DFT (PBEsol) predicts that AgPdHf (I4mm) has a bulk modulus B of 160 GPa.
SevenNet-0 (machine-learned potential) predicts that PtCo2W (P4/mmm) has a bulk modulus B of 282 GPa.
MACE-MPA-0 (machine-learned potential) gives Fe3Cr5 (Cmmm) a bulk modulus B of 173 GPa.
PET-OMat-S (machine-learned potential) gives NbAu7 (Fm-3m) a bulk modulus B of 144 GPa.
DFT (PBEsol) gives Nb11W (Immm) a bulk modulus B of 191 GPa.
DFT (r2SCAN) gives Cu3Ni2 (Immm) a bulk modulus B of 183 GPa.
DFT (LDA) gives CoI3 (C2/m) a bulk modulus B of 27 GPa.
PET-MAD-S 1.6 (machine-learned potential) gives Ga3Sr4Si (Pmm2) a bulk modulus B of 35 GPa.